First-principles data

Calculations on AlAgTe2 [No. 122] with PET-OMAD-S (machine-learned potential) yield a B_0 of 47 GPa.
With PET-OMAD-S (machine-learned potential), we obtain for SnCdCu2Te2S2 [No. 42] a B_0 of 58 GPa.
Calculations on Sn3GeI8 [No. 166] with DFT (LDA) yield a B_0 of 17 GPa.
Calculations on NaLaZnCd3P4 [Pm] with PET-MAD-S 1.6 (machine-learned potential) yield a B_0 of 59 GPa.
With MACE-MPA-0+D3(BJ) (machine-learned potential), we obtain for Bi2Br3I3 [No. 8] a B_0 of 8 GPa.
With DFT-r2SCAN, we obtain for SnZrHf2O8 [No. 8] a B_0 of 186 GPa.
Calculations on Ga2Al2Sb3As [Pm] with DFT-PBE yield a B_0 of 50 GPa.
Calculations on TiZrS6 [No. 6] with PBE+D3(BJ) yield a B_0 of 44 GPa.
Calculations on Ga10SbP7As2 [No. 6] with PET-MAD-S 1.6 (machine-learned potential) yield a B_0 of 71 GPa.
Calculations on BiAsF10 [No. 83] with PBE+D3 yield a B_0 of 22 GPa.
Calculations on NiClI [R3m] with DFT (LDA) yield a B_0 of 31 GPa.
With DFT-PBEsol, we obtain for Al4BAs4Sb [No. 8] a B_0 of 74 GPa.
With EAM (force field), we obtain for CuNi2Co2 [No. 71] a B_0 of 167 GPa.
Calculations on Al6Sb2PAs3 [No. 157] with PET-MAD-S 1.6 (machine-learned potential) yield a B_0 of 63 GPa.
With PET-MAD-S 1.6 (machine-learned potential), we obtain for GaInS3 [No. 155] a B_0 of 88 GPa.
Calculations on AlAu2Mg [No. 194] with DFT-PBE yield a B_0 of 100 GPa.
With DFT-PBE, we obtain for CoIrSi2 [No. 4] a B_0 of 237 GPa.
Calculations on Co3Ag3Cu3In2Pd [P3m1] with MACE-MPA-0 (machine-learned potential) yield a B_0 of 92 GPa.
With PET-OMat-S (machine-learned potential), we obtain for ZrHf7Si8 [No. 5] a B_0 of 148 GPa.
Calculations on vacancy-ordered double perovskite SnRb2Cl6 with DFT-PBE yield a B_0 of 10 GPa.
With DFT-r2SCAN, we obtain for GaInAg2Te4 [No. 82] a B_0 of 44 GPa.
Calculations on AlGaLi2O4 [No. 12] with SevenNet-0 (machine-learned potential) yield a B_0 of 126 GPa.
With PET-MAD-S 1.6 (machine-learned potential), we obtain for WZrN2 [No. 174] a B_0 of 282 GPa.
Calculations on Fe8W3Ti [No. 156] with EAM (force field) yield a B_0 of 232 GPa.